{"formula": "AuCd", "sg": "Pnma", "case": "using the AuGa cell parameters", "xc": "r2SCAN", "min. optical phonon freq. at Γ (imag. as negative) [cm⁻¹]": 46.59}
{"formula": "Na2TaBiO6", "sg": "R3", "case": "at 2 GPa", "xc": "r2SCAN", "remark": "doubtful: the cell may not be fully relaxed", "min. optical phonon freq. at Γ (imag. as negative) [cm⁻¹]": 60.18}
{"formula": "FeNbTi2V2", "sg": "C2/m", "case": "(100) biaxial strain, ε = -4.5%", "xc": "PET-OMat-S (machine-learned potential)", "min. optical phonon freq. at Γ (imag. as negative) [cm⁻¹]": 109.8}
{"formula": "Ag4STe3Zr", "sg": "Cm", "case": "using the Ag4TiTe3S cell parameters", "xc": "r2SCAN", "min. optical phonon freq. at Γ (imag. as negative) [cm⁻¹]": 27.05}
{"formula": "γ′-tetracobalt nitride", "case": "(111) plane strained biaxially by +3%, remaining dimensions unchanged", "xc": "r2SCAN", "min. optical phonon freq. at Γ (imag. as negative) [cm⁻¹]": 101.7}
{"formula": "AgAsIn2S2", "sg": "I-4m2", "case": "pressurized to 2 GPa", "xc": "HSE06", "min. optical phonon freq. at Γ (imag. as negative) [cm⁻¹]": 39.35}
{"formula": "D022 Pt3Ta", "xc": "PET-MAD-S 1.6 (machine-learned potential)", "min. optical phonon freq. at Γ (imag. as negative) [cm⁻¹]": 110.3}
{"formula": "Sr4Zn", "sg": "I4/mmm", "xc": "PBEsol", "min. optical phonon freq. at Γ (imag. as negative) [cm⁻¹]": 41.95}